- CoBr2, 2D slab, two layers, parallel, Br over Br: HSEsol (remark: doubtful: the run may have ended in a false, metastable or unconverged electronic or spin state) theoretical E_g 3.20 eV
- Fe4RuPd (No. 67), 2 + 2 superlattice: RPBE DOS near E_F (about ±0.4 eV) 0.921 states/eV per atom, spin polarization near the Fermi level -18.42 %, largest local spin magnetic moment μ_spin 2.815 μB
- NbTaSrLi2O7 (No. 107), 1 + 1 superlattice: SevenNet-l3i5 (machine-learned potential) ΔH_f -2.71 eV per atom
- Pt2NiPdGe4 (Pm), 1 + 1 superlattice: PET-OMat-S (machine-learned potential) bulk modulus K 131 GPa
- TiS2, sheet: HSE03 ionization energy 5.96 eV
- Mo2NbTi (No. 12): PBE DOS near E_F (about ±0.4 eV) 1.045 states/eV per atom
- ordered MgCu2Sn0.5Si0.5 (No. 187), 1 + 1 superlattice: PBEsol theoretical E_g 0.00 eV
- PbI2, 2D slab, two layers, parallel, I over a deeper I: LDA theoretical E_g 2.21 eV
- Ga3Al3P2As2Sb2 (No. 7), 2 + 2 superlattice: PBEsol mass per unit volume 4.320 g/cm^3, ⟨d_NN⟩ 2.439 angstrom, lattice parameter a 9.994 angstrom, b-axis lattice constant 8.145 angstrom, c lattice constant 7.040 angstrom, conventional-cell β 90.06 degrees
- heazlewoodite-type Ni3Se2: PBEsol ΔH_f -0.31 eV per atom; vs lab value: formation enthalpy = -179.5 kJ/mol (298.15 K, direct reaction calorimetry)
- Co2NiTiSi2 (No. 26), 1 + 1 superlattice: PBEsol DOS near E_F (about ±0.4 eV) 0.762 states/eV per atom
- Sn3HfS8 (No. 166): PBEsol CBM effective mass 0.41 m_e
- NiAs-type BiNi: optB88-vdW (remark: doubtful: it includes the strain energy of another functional's geometry) ΔH_f -0.02 eV per atom; vs lab value: formation enthalpy = -7.7 kJ/mol (hexagonal, 298 K)
- HfSeS (P-3m1), 4 + 4 superlattice: PET-OMAD-S+D3(BJ) (machine-learned potential) bulk modulus K 46 GPa
- ordered Ta0.5Nb0.5As0.5P0.5 (No. 31), 2 + 2 superlattice: PBE DOS near E_F (about ±0.4 eV) 0.245 states/eV per atom
- SnTiO4 (No. 113), 2 + 2 superlattice: PET-OMat-S (machine-learned potential) bulk modulus K 185 GPa
- AlScBi2O6 (No. 146), 2 + 2 superlattice: RPBE (remark: doubtful) direction-averaged hole mass m_h (harmonic mean) 2.224 m_e
- C, 2D slab, two layers, parallel, C over C: rev-vdW-DF2 (remark: doubtful) WF 4.42 eV
- ordered Zr0.5Ti0.5Si (No. 31): PET-MAD-S 1.6 (machine-learned potential) volume per atom 16.3 Å^3/atom
- Zn3Mg3SSe5 (No. 8), 1 + 1 superlattice: r²SCAN mean interatomic distance between zinc and its 4 nearest neighbouring atoms 2.463 angstrom, mean interatomic distance between magnesium and its 4 nearest neighbouring atoms 2.525 angstrom
- Sr2SeSO6 (No. 2), 2 + 2 superlattice: PBEsol (remark: doubtful) CBM effective mass 1.70 m_e
- InPN2, 2D slab, two layers, turned 180°, N over N: PBE+D3(BJ) (remark: doubtful) WF 4.17 eV
- cubic SnCsBr3: r²SCAN (remark: doubtful: it includes the strain energy of another functional's geometry) ΔH_f -1.48 eV per atom
- CuNiRh (No. 44): LDA net spin moment 0.33 μB/atom